First-principles data

formula & space group & case & functional & remark & result \\
\hline
In2Ni2O5 & P-1 & - & r2SCAN+U & - & ρ_calc 6.92 g/cc; signed distance to the hull of all other phases (positive above) 83 meV atom⁻¹ \\
PmP2O6Br & P43212 & - & r²SCAN & 4f moments left out & magnetization M 0.00 μB per atom \\
Ni2Cr3C & P4132 & (100) face & r²SCAN & - & E_surf 2.34 J/m² \\
BaIn2Ge6As2 & R-3m & (10-11) surface & r²SCAN & - & E_surf 0.76 J/m² \\